Computed values

formula & space group & functional & result \\
\hline
Cu₃MgGe₂O₈ & P4₃2₁2 & r²SCAN+U & energy gain of noncollinear order over the lowest collinear state 0.0 meV per magnetic atom; noncollinear stabilization energy with the crystal structure held fixed 0.0 meV per magnetic atom; energy gain of noncoplanar order over the lowest coplanar or collinear state 0.0 meV per magnetic atom; stabilization energy of the most stable spin configuration found, collinear or not, relative to the trial's own configuration 2.7 meV per magnetic atom; net moment per magnetic atom from an unconstrained noncollinear calculation 0.33 μ_B; magnetisation with non-collinear order allowed 0.08 T \\
SrMg₂O₃ & P4₂/mnm & r2SCAN meta-GGA & net magnetic moment μ 0.0 μB/atom \\